When Fe2P (P-62m) is measured, the formation enthalpy is -38.3 kcal/mol (298 K). With HSE, we obtain for diiron phosphide (#62) (remark: doubtful: it includes the strain energy of another functional's geometry) a ΔH_f of -0.02 eV/atom. With r2SCAN+D3(BJ), we obtain for a N-on-O substitution (NO) (site 2 of 3) in GeS2O8 (#12) (1 of 24 replaced) a net μ_spin per cell of 1 Bohr magnetons and a max. atomic spin moment m_s of 0.523 Bohr magnetons. With r²SCAN, we obtain for TaPt3Ni (#15) an atomic volume of 14.7 Å3/atom. With HSE, we obtain for a Se-on-S substitution (SeS) in Y8CTe3S3 (#166) (1 of 6 replaced) a ΔE_sub of 0.54 eV. With OFR2, we obtain for La4BiP2Te (P2/m) a DOS within ~0.4 eV of E_F of 0.352 states/eV per atom. With GGA-PBEsol, we obtain for the (110) surface of Cs2Pt3Te4 (Fmmm) (9.0 Å film) a vacuum work function of 4.17 eV. With optB88-vdW, we obtain for K2TaNbO6 (Imm2) an atomic volume of 13.0 Å3/atom. With HSE, we obtain for a neutral Te vacancy (site 1 of 3) in Pb6S2SeTe3 (C2) (36-atom cell) a calculated largest eigenvalue gap in the neighborhood of the Fermi level of 0.596 eV and a calculated HOMO-LUMO gap of 0.596 eV. With r²SCAN, we obtain for MoWSb3 (#8) a mass per unit volume of 10.05 g cm⁻³, a mean NN distance of 2.724 angstrom, a unit cell dimension a of 14.63 angstrom, a b of 3.409 angstrom, a c lattice constant of 10.51 angstrom and an angle between the a and c axes of the conventional cell of 125.5 deg. With GGA-PBEsol, we obtain for NaSO2(001) surface (#13) (slab thickness = 14.4 Å) a vacuum work function of 3.94 eV. With TM, we obtain for the (11-20) surface of Mg2InN (R-3m) (9.6 Å film) (remark: doubtful: it includes the strain energy of another functional's geometry) a surface energy of 1.31 J m-2. With GGA-PBEsol, we obtain for a Nb-on-Ga substitution (NbGa) in delafossite copper(I) gallium oxide (#166) (doped with 25% niobium) a unit cell dimension a of 3.068 angstrom, a c lattice constant of 17.00 angstrom, a doped-site bond distance d_avg, averaged over the 6 nearest neighbours of 2.094 angstrom and a lattice volume change on a per-atom basis of 6.001 %. Calculations on NaLi7 (Im-3m) with GGA-PBEsol yield an atomic volume of 22.3 Å3/atom. Calculations on a Nb-on-Ta substitution (NbTa) (next to 5 Se and 1 Te) in Ta2W2Se7Te (#6) (1 of 4 replaced) with r2SCAN+rVV10 yield a ΔE_sub of -0.27 eV. Calculations on Mg2Sc2MnS6(110) surface (#12) (slab thickness = 15.7 Å) with optPBE-vdW yield a magnetic moment of 0.45 Bohr magnetons per atom. With GGA-PBEsol, we obtain for YNpSb2 (#123) a DOS within ~0.2 eV of E_F of 2.304 states/eV per atom, a mean Fermi velocity ⟨v_F⟩ of 0.867 10⁵ m/s, a spin polarization near E_F of 93.73 %, a VRH shear modulus G of 31.95 GPa, a Hill-averaged Young's modulus of 82.63 GPa and a C11 of 105.2 GPa. Calculations on RhNi2Te6 (#162) with PET-OMat-S (machine-learned potential) yield an atomic volume of 23.8 Å3/atom. With r²SCAN, we obtain for CoPtCu4(10-10) surface (#164) (slab thickness = 4.5 Å) a magnetic moment of 0.30 Bohr magnetons per atom. With GGA-PBEsol, we obtain for the (010) surface of BaAg5Ga2 (Immm) (11.3 Å film) a vacuum work function of 3.71 eV. Calculations on Ru5Rh3Co4 (P3m1) with PBEsol+DMFT yield a max. long-lived d moment (PM state) of 0.927 Bohr magnetons and an instantaneous d-shell moment (maximum over sites) of 1.694 Bohr magnetons. Calculations on a neutral Se-on-Sb antisite (SeSb) in In3SbSe2 (#139) (30-atom supercell, referenced to the pure elements) with GGA-PBEsol yield a ΔE_f of -0.74 eV. Calculations on a Cr-on-Fe substitution (CrFe) in hexagonal iron monogermanide (1 of 18 replaced) with r²SCAN (remark: doubtful) yield a net μ_spin per cell of 38.74 Bohr magnetons. With r²SCAN, we obtain for a Hg-on-Ga substitution (HgGa) (site 3 of 4) in Ga4Al3N5P2 (#8) (1 of 8 replaced) a ΔE_sub of 3.47 eV. Calculations on a Bi-on-Se substitution (BiSe) (site 1 of 3) in ordered Cd0.75Hg0.25Se (#31) (1 of 16 replaced) with GGA-PBEsol yield a ΔE_sub of 2.30 eV.